Computed values

At the r2SCAN+rVV10 level, Ta(NtBu)(NEt2)3 adsorbed on a free sheet of graphene (coverage 0.68 per nm², intact) shows a surface distortion energy of 0.01 eV, a ΔE_def of the adsorbate of 0.04 eV, an adsorbate-surface interaction energy E_int at the adsorbed geometry of -0.98 eV and a nonlocal dispersion component of E_ads of -0.75 eV.
At the r2SCAN meta-GGA level, an O atom (bonded to 3 In; to 4 In without the defect; 3.28 Å from the defect) at an O vacancy (charge 0; the missing O was bonded to 4 In; nearest metals In at 1.8 Å, In at 2.0 Å, In at 2.6 Å, In at 3.0 Å and In at 3.7 Å) in amorphous In2O3 (remark: such values missed their lab check; a learned potential made the glass; it may ionize in a larger cell) shows a ¹⁷O quadrupolar coupling constant C_Q of 4.09 MHz and an EFG asymmetry parameter η of 0.15.
According to HSE06-D3(BJ)//r2SCAN+rVV10, the reaction SiH4 → SiH3* + H* (opening one of the surface's Si-O bonds) on amorphous SiO2 after drying, with exposed, strained Si and a free OH coverage of 1.4 per nm² (1.45 nm² cell) (remark: r2SCAN+rVV10 missed its lab check on barriers; one patch of a glass that a learned potential made; the slab has a lower form) has an activation barrier from the adsorbed state of 0.38 eV and a TS energy relative to separated reactants of -0.03 eV.
At the r2SCAN+rVV10 level, La-doped wurtzite GaN with La on 16.7% of cation sites ((0001) film at -1% biaxial strain, one quasi-random Ga40La8N48 cell, single domain) (remark: not checked against measurements) shows an elastic stiffness C11 of 272 GPa, an elastic stiffness C12 of 140 GPa, an elastic stiffness C13 of 109 GPa, an elastic stiffness C33 of 299 GPa and an elastic stiffness C44 of 63 GPa.
At the HSE06-D3//r2SCAN+rVV10 level, SiH2Cl2 adsorbate on a clean In0.5Ga0.5As(110) substrate (coverage 0.69 per nm², reacted: split into SiH2Cl (on As) and Cl (on Ga), 1 Si-Cl bond opened) (remark: the same calculation in r2SCAN+rVV10 missed its lab check; the alloy is an ordered stand-in; other products may be lower) shows a reactive adsorption energy from the gas (negative if exothermic) of -1.50 eV.
According to r2SCAN+rVV10, pseudomorphic Ni on bare WC(0001), ending in W (1 monolayer) has a workfunction of 4.07 eV, a d_min(first layer–W_sub) of 2.52 Å, a first-layer Bader charge per atom of -0.31 e, a top-layer spin magnetic moment per atom (Hirshfeld, absolute value) of 0.50 μ_B and a d-band center (εd) of the topmost layer relative to EF of -1.51 eV.
At the binary-encounter-Bethe (BEB) theory on Hartree-Fock orbitals with an ωB97M-V threshold level, gaseous NiH (name: nickel monohydride) (remark: not checked against measurements; Hartree-Fock's electronic state may differ from DFT's) shows an electron-impact ionization rate constant (Maxwellian EEDF, Te = 2 eV) of 2.7e-16 m³/s, an electron-impact ionization rate constant (Maxwellian EEDF, Te = 3 eV) of 1.7e-15 m³/s, an electron-impact ionization rate constant (Maxwellian EEDF, Te = 5 eV) of 8.2e-15 m³/s and an electron-impact ionization rate constant (Maxwellian EEDF, Te = 10 eV) of 3.4e-14 m³/s.
At the ωB97M-V//ωB97X-D3(BJ) level, gaseous H3PO4 (name: phosphoric acid) shows a first vertical ionization energy of 11.47 eV.
According to LAK on r2SCAN+rVV10 geometries, 2H-phase MoSe2 (P63/mmc) with 2.08% Cl-for-Se substitution (dopant concentration 6.7×10²⁰ cm⁻³) (bulk layered crystal, periodic array of neutral dopants, at the undoped r2SCAN+rVV10 lattice, no spin-orbit coupling) (remark: the same calculation in HSE06 missed its lab check) has a conductivity effective mass along c (pristine host, rigid-band model, same electron density) of 0.606 m_e and a rigid-band optical mass m*_opt perpendicular to c of the undoped crystal at matched electron density of 0.727 m_e.
According to LAK on r2SCAN geometries, an O atom (neighbours Ga at 1.83 Å (which has 4 O), In at 2.18 Å (6 O), In at 2.21 Å (6 O); 3.71 Å from the defect) at an O vacancy holding one H (charge -1; as H on metal; the missing O was bonded to 1 In and 2 Ga; nearest metals Ga at 1.5 Å, Zn at 1.6 Å, Zn at 2.3 Å, Ga at 2.5 Å and Ga at 3.0 Å) in amorphous form of InGaZnO4 (remark: such values missed their lab check; a learned potential made the glass; metals trap two of the electrons, and in HSE06 such forms are almost never as stable as charge +1) has a ¹⁷O quadrupolar coupling constant C_Q of 4.43 MHz and an EFG asymmetry parameter η of 0.38.
According to ωB97X-D3(BJ), the homogeneous gas-phase silylation step SiBr4 + Si2H6 → SiH3SiBr3 + SiH3Br has an entropy of reaction at 298 K and 1 bar of 18.0 J/(mol K) and a ΣZPE(products) − ΣZPE(reactants) of 2.5 kJ/mol.
According to PBEsol + Landauer transport, Mo at the (11-24)[1-100] symmetric tilt boundary in hexagonal close-packed Ru (substituting for Ru, 3.1 solute atoms per nm²) (remark: the same calculation in r2SCAN missed its lab check on pure metals' clean boundaries; may not be converged) has an additional specific resistance due to the solute of 0 fΩ m², an AR of 0.742 fΩ m², a mean electron reflection probability of 56.5 % and an areal Landauer conductance of 0.7620 ×10¹⁵ S/m².
According to r2SCAN meta-GGA, Li2AuIn in F-43m (remark: not checked against measurements) has a ρλ at constant λ of 9.86 ×10⁻¹⁶ Ω m².
According to r2SCAN+rVV10, atomic Cl adsorbed on Si(111), with one OH on each top Si atom (coverage 0.87 per nm²) (remark: a self-trapped state could be lower; the gap nearly closes, so it's sensitive to the cell and method; an idealized termination) has a minimum H-bond length, surface O-H···Cl (H···acceptor distance) of 1.94 Å.
According to HSE06 on r2SCAN+rVV10 geometries, layered hexagonal (held flat) Al0.75Sc0.25N with P on 8.33% of the anion sites (stress-free, one quasi-random Al36Sc12P4N44 cell) (remark: not checked against measurements) has a valence band offset relative to the wurtzite phase (anion-aligned) of 0.78 eV and an E_CBM − E_CBM(wurtzite), aligned at the anions of 0.06 eV.
At the HISS + one-dimensional multiphonon theory with HSE06 coupling level, a C_i center in corundum (Al2O3) (net spin 1 μB at charge +3 and 0 μB at charge +2) (remark: the same atoms are lower as another defect; the repulsion is overstated; such values missed their lab check badly, and real capture can be far faster) shows a direct nonradiative multiphonon hole capture cross section at T = 300 K, initial charge state +2 of 4.1e-20 cm².
According to harmonic transition-state theory on RPBE//rev-vdW-DF2, the reaction cyclo[C(CH)CHCHCHCH]* + O* → cyclo[C(C)CHCHCHCH]* + OH* on Ir(211) has a 200 °C forward rate constant per site at unit coverages, log10(k/s⁻¹) of -2.0, a 300 °C forward rate constant per site at unit coverages, log10(k/s⁻¹) of 0.7, a 400 °C forward rate constant per site at unit coverages, log10(k/s⁻¹) of 2.6 and a log10 kb (s⁻¹ per site, unit coverages) at 300 °C of -1.5.
According to r2SCAN meta-GGA, an O atom (bonded to 3 Ga at 1.84 to 2.03 Å) in amorphous Ga-Zn oxide (Ga:Zn = 5:1) (defect-free, quenched sample 1) (remark: such values missed their lab check; a learned potential made the glass) has a ¹⁷O quadrupolar coupling constant C_Q of 5.33 MHz and an EFG asymmetry parameter η of 0.12.
According to r2SCAN meta-GGA, the O_N–P_Si complex in beta-Si3N4 in P63/m (charge 0, on the N site with 3 Si at 1.73 Å) (remark: such values missed their lab check) has a N 1s binding energy shift relative to defect-free bulk in the initial-state approximation (single atom 4.1 Å from the defect centre) of -0.03 eV and a N 1s binding energy shift relative to defect-free bulk in the initial-state approximation (single atom 4.3 Å from the defect centre) of -0.15 eV.
At the a collision-limit estimate on ωB97M-V//PBE0-D3(BJ) level, the gas-phase reaction MoCl5Br → MoCl5 + Br (remark: not checked against measurements; unsure, as CCSD(T) disagrees; at the collision or kT/h limit) shows a log10 of the upper limit to the high-pressure-limit rate constant (s⁻¹) at 200 °C of 13.0, a log10 of the upper limit to the high-pressure-limit rate constant (s⁻¹) at 300 °C of 13.1 and a log10 of the upper limit to the high-pressure-limit rate constant (s⁻¹) at 400 °C of 13.1.
According to PBEsol ΔSCF on r2SCAN+rVV10 geometries, an O atom (bonded to C, and to 2 Hf of the surface) of intact adsorbed butanal on amorphous HfO2 bearing 6.7 OH groups per square nanometer (coverage 0.84 per nm²) (remark: not checked against measurements; one small patch, and a learned potential made the glass; a bond of the surface opens) has a core-level O 1s binding-energy shift (relative to O bonded to C in gaseous butanal) of -2.31 eV.
At the r2SCAN meta-GGA level, Cl trapped at a vacancy of Ni in NiAl in Pm-3m (Cl next to 8 Al and 6 Ni) shows a Cl vibrational energy ħω (lowest of three modes, frozen host lattice) of 14 meV, a ħω_2 of Cl in the frozen host (ω1 ≤ ω2 ≤ ω3) of 14 meV and a ħω_max of the three Cl modes (fixed host) of 14 meV.
At the DFT-LDA level, the polar Pca2₁ phase of Hf0.5Zr0.5O2 with 6.25 cat.% In and 6.25 cat.% Ta (stress-free, one quasi-random Hf14Zr14In2Ta2O64 cell, uniform polarization reversal with oxygen crossing the cation planes, through Pbcm) (remark: not checked against measurements) shows a ΔEsw (switching barrier) of 143.6 meV per formula unit, a relative energy of the reversed state (initial state = 0, dopants not redistributed) of 0.6 meV per formula unit and a Psp (half the switching charge along c) of 67.1 μC/cm².
According to HSE06//r2SCAN+rVV10, the removal of one surface atom as NH3(g) on initially bare (10-10)-oriented AlN after a surface uptake of 6.5 × 10¹⁴ HF/cm² (0.93 nm² cell) (remark: not checked against measurements; an upper bound) has an E_removal (easiest site found, any ligands from the surface) of 6.25 eV.